DFT results

Cu_5/GaN(10$\bar{1}$0) (clean surface), lowest form found, unreacted with the surface by r2SCAN+rVV10 (remark: this method missed its lab check) → per-atom dissociation energy of the supported cluster into isolated adatoms 0.68 eV, E_(N−1) + E$_1$ − E$_N$ (adsorbed clusters and isolated adatom) 1.01 eV, formation energy per atom relative to the bulk metal 0.92 eV, average energy per atom needed to remove all atoms of the cluster from the surface to vacuum as free atoms 3.22 eV, fragmentation energy into adsorbed clusters of 3 and 2 atoms 1.03 eV
gas-phase ion-pair formation e⁻ + MoCp2(NH2)2 → MoCp(NH2)2⁺ + Cp⁻ + e⁻ by PBE0-D3(BJ)//ωB97X-D3(BJ) (remark: not checked against measurements; a ground state's spin is unsure) → thermochemical reaction threshold ΔE(0 K) 6.40 eV